Simulation summary

Crystal	Space group	Case	Theory	Remark	Result
parallel-stacked bilayer H-MoTe2 (AbA BcB)	-	under a vertical pressure of 0.5 GPa, sites lettered from the bottom, anions in capitals	HSE06 on r2SCAN+rVV10 geometries	not checked against measurements	splitting of the top two valence bands at K 70 meV; mean electrostatic potential at the upper layer's atoms minus the lower's -57.6 mV
Ti(CH3) bound to the Si-terminated (210) face of TiSi (unit cell with b < c < a)	-	-	rev-vdW-DF2	this method missed its lab check	formation energy (against Ti(s), CH4(g) and H2(g)) 0.80 eV
amorphous In-Ga-Zn oxide (In:Ga:Zn = 4:2:3)	-	O atom (bonded to 2 In and 2 Zn; 3.76 Å from the defect) at interstitial H (charge -1; as a hydroxyl; nearest metals Zn at 2.3 Å, Ga at 2.3 Å, Zn at 2.6 Å, Zn at 2.7 Å and In at 2.7 Å)	HSE06 on r2SCAN geometries	such values missed their lab check; a learned potential made the glass; metals trap two of the electrons, and in HSE06 such forms are almost never as stable as charge +1	quadrupole coupling C_Q of ¹⁷O 2.78 MHz
CCC adsorbed on Ru(0001)	-	-	RPBE//rev-vdW-DF2	the same calculation in rev-vdW-DF2 missed its lab check	formation energy (against CH4(g) and H2(g)) 5.29 eV
V_Al–O_N complex at the 180° (11-20) domain wall in wurtzite AlN	-	the armchair inversion boundary, charge -2, defect at (0.333, 0.667, 0) and (0.333, 0.667, -0.5) of the non-polar parent's cell, one defect per 107 Å² of wall, wall moving held flat	HSE06 on r2SCAN+rVV10 geometries	not checked against measurements; the defect partly reverses its neighbours; uncorrected for its images' field, which can attract the wall	barrier for the wall to step through the defect (easier direction) 0.914 eV; barrier for the wall to step through the defect (harder direction) 1.260 eV; highest overall climb for the wall to pass the defect (easier direction) 2.274 eV; highest overall climb for the wall to pass the defect (harder direction) 3.119 eV
adsorbate-free Co (0001) facet	-	Si atom (in Cl2Si; bonded to 2 Cl, and to 3 Co of the surface) of reacted SiHCl3 (split into Cl2Si (on Co), H (on Co) and Cl (on Co)), coverage 1.19 per nm²	RPBE ΔSCF on r2SCAN+rVV10 geometries	its lab check passed, but had no case like this; other products may be lower	core-level Si 2p3/2 binding energy (from the Fermi level, calibrated to one measured line) 100.36 eV
amorphous indium gallium oxide with an atomic In:Ga ratio of 1:5	-	O atom (bonded to 1 In and 2 Ga; 3.34 Å from the defect) at an O vacancy (charge +2; the missing O was bonded to 3 Ga; nearest metals Ga at 2.1 Å, Ga at 2.6 Å, Ga at 2.7 Å, Ga at 3.1 Å and Ga at 3.4 Å)	r²SCAN	such values missed their lab check; a learned potential made the glass; includes a lasting rearrangement of the glass	quadrupole coupling C_Q of ¹⁷O 4.83 MHz; field-gradient asymmetry η 0.18
one Rh atom on free-standing monolayer 1T-ZrS2 with one S vacancy in the upper face	-	where it lands from above	r2SCAN+rVV10	this method missed its lab check	height above the sheet's mid-plane 1.77 Å
formation of Mo(NH2)Cl2* and H* from Mo(NH3)Cl2* on the Mo/N-terminated β-Mo2N(001) slab	-	-	rev-vdW-DF2	this method missed its lab check; a much lower path may exist	activation barrier from the adsorbed reactant 1.28 eV
bare wurtzite ZnO(10-10)	-	surface Zn atom (bonded to 2 O, and to 2 Cl of the adsorbate; 1.4 Å above the adsorbate-free surface's top heavy atom) beside the adsorbed product of the step HfCl3* → HfCl2* + Cl* (earlier: HfCl4 dissociates at its bond to Cl), coverage 0.75 per nm²	r2SCAN on r2SCAN+rVV10 geometries	the product may have lower forms	Bader charge of Zn (ground state) 1.22 e; Bader charge of Zn (with the core hole, counting its charge) 1.77 e
EtOH adsorbed on bare MgO(100)	-	coverage 0.71 per nm², intact	r2SCAN+rVV10	-	deformation energy of the surface 0.10 eV; deformation energy of the adsorbate 0.04 eV; interaction energy of the deformed adsorbate and surface -0.93 eV; nonlocal dispersion term of the adsorption energy -0.20 eV
polar orthorhombic (Pca21) HfO2 with Y on 6.25% of the cation sites and compensating vacancies on 1.56% of the O sites	-	stress-free, one quasi-random Hf30Y2O63 cell, lowest unconstrained path found for polarization reversal in 32 formula units	HSE06 on r2SCAN+rVV10 geometries	-	calculated band gap (at the transition state) 4.89 eV
the aqueous cleavage of the Si-O bond of Si(OH)F2-OSiH3 (a cluster model of SiO2) by NH3	-	3 further explicit waters, etchant at 1 mol/L, associative path	ωB97M-V/SMD//B3LYP-D4	this method missed its lab check	Gibbs energy of the reactant complex relative to the separated reactants (25 °C) -2.8 kJ/mol; Gibbs energy of the first transition state relative to the separated reactants (Si-N forms, 25 °C) 31.4 kJ/mol; Gibbs energy of the first intermediate relative to the separated reactants (adduct, 25 °C) 6.5 kJ/mol; Gibbs energy of the second transition state relative to the separated reactants (Si-O forms, 25 °C) 37.9 kJ/mol; Gibbs energy of the second intermediate relative to the separated reactants (adduct, 25 °C) 23.2 kJ/mol; Gibbs energy of the third transition state relative to the separated reactants (3 H transfers, 25 °C) 56.3 kJ/mol
t-HfO2 (001) slab in vacuum (P42/nmc, 6 cation layers)	-	indexed on a 3.6 × 3.6 × 5.2 Å cell, in-plane lattice relaxed, with areas as cut, bare	LDA on r2SCAN+rVV10 geometries	not checked against measurements; the film left that phase as it relaxed, and what it became depends on the search	excess energy per surface area (mean of both faces, relative to the crystal) 1.164 J/m²; energy relative to the bulk monoclinic (P21/c) phase 422.5 meV per cation; magnitude of the difference between its faces' vacuum levels 0.00 eV
removal of C6H6 from gaseous W(C6H6)2 to leave W(C6H6)	-	-	r2SCAN-D4//ωB97X-D3(BJ)	not checked against measurements; a ground state's spin is unsure	bond dissociation energy at 0 K 4.09 eV
amorphous In-Ga-Zn oxide (In:Ga:Zn = 3:1:2)	-	In atom (neighbours O at 2.15, 2.17, 2.17, 2.21, 2.24 and 2.31 Å; nearest metal Zn at 3.14 Å; 4.86 Å from the defect) at an O vacancy (charge +1; the missing O was bonded to 2 In and 1 Ga; nearest metals Ga at 1.7 Å, In at 2.2 Å, In at 2.4 Å, Ga at 3.2 Å and Zn at 3.4 Å)	LAK on r2SCAN geometries	a learned potential made the glass; it may ionize in a larger cell; this form is never the stable one in HSE06	net s spin on the atom (in its PAW sphere) 0.002 electrons; net p spin on the atom (in its PAW sphere) 0.001 electrons; net d spin on the atom (in its PAW sphere) 0.001 electrons
Σ3 (110)/(114)[1-10] asymmetric tilt grain boundary in rock-salt TiC	-	-	r²SCAN	may depend on the cell's size	shortest C-C distance 1.38 Å; shortest C-Ti distance 2.03 Å; shortest Ti-Ti distance 2.92 Å
reaction of RhCl* with H* forming Rh* and HCl* on Rh(211)	-	-	harmonic transition-state theory on optB88-vdW//rev-vdW-DF2	the same calculation in rev-vdW-DF2 missed its lab check on barriers; freeing the products takes more than this barrier; only an estimate, as no saddle converged; a reactant or product has no intact minimum	log10 of the forward rate constant in s⁻¹ (200 °C, per site at unit coverages) -5.4; log10 of the forward rate constant in s⁻¹ (300 °C, per site at unit coverages) -2.0; log10 of the forward rate constant in s⁻¹ (400 °C, per site at unit coverages) 0.4
the reaction CHCHO* → C2H2* + O* on Ir(111)	-	-	optB88-vdW//rev-vdW-DF2	not checked against measurements	reaction energy (each species adsorbed separately) -0.01 eV
Si(100)-(2×1), with one H on each dimer atom	-	band of the C-H stretch of CH bonded to two C and Ru (5 modes per cell) at the reacting site after the step Si-H* + RuCp2 → Si-Ru(C5H5)* + CpH, 1.2 nm² cell	r2SCAN+rVV10	the product may have lower forms	harmonic wavenumber of the band's lowest mode 3212 cm-1; harmonic wavenumber of the band's highest mode 3235 cm-1
NbPd2	Immm	-	GGA-PBEsol	not checked against measurements	squared Drude plasma energy (along a) 51.8 eV²; squared Drude plasma energy (along b) 38.0 eV²; squared Drude plasma energy (along c) 19.5 eV²
gaseous RuOCl	-	name: chlorooxoruthenium	ωB97M-V//ωB97X-D3(BJ)	a ground state's spin is unsure	electronic energy of the doublet relative to the quartet -0.06 eV
low-density amorphous InGaZnO4 (4.75 g/cm³)	-	O atom (bonded to 1 In and 2 Ga; to 1 In, 2 Ga and 1 Zn without the defect; 3.22 Å from the defect) at interstitial H (charge -1; as a hydroxyl; nearest metals In at 2.5 Å, Zn at 2.5 Å, In at 2.8 Å, Ga at 2.9 Å and In at 3.0 Å)	r²SCAN	not checked against measurements; a learned potential made the glass; metals trap two of the electrons, and in HSE06 such forms are almost never as stable as charge +1; without the cell's charged background, about 0.2 eV higher per unit of positive charge; with the core hole its sign may differ	initial-state O 1s binding-energy shift (relative to its element's mean in the defect-free film) -0.15 eV; initial-state O 1s binding-energy shift (relative to the same atom without the defect) -0.09 eV
gas-phase dissociative electron attachment e⁻ + InMe(OiPr) → InMe + OiPr⁻	-	-	CCSD(T)//ωB97X-D3(BJ)	not checked against measurements	thermochemical threshold energy at 0 K 0.14 eV